Computed values

We ran DFT (r2SCAN) on Ti2VCo [No. 225] and found that its average volume of titanium atoms by Bader partitioning is 11.2 Å^3, its average volume of vanadium atoms by Bader partitioning is 15.4 Å^3 and its average volume of cobalt atoms by Bader partitioning is 19.6 Å^3. When Cu2Au2Sn [No. 127] is calculated with DFT (r2SCAN), the ε″ (interband, 0.5 eV) is 56, the ε″ (interband, 0.75 eV) is 61, the ε″ (interband, 1 eV) is 62, the ε″ (interband, 1.25 eV) is 70, the ε″ (interband, 1.5 eV) is 41 and the ε″ (interband, 2 eV) is 18.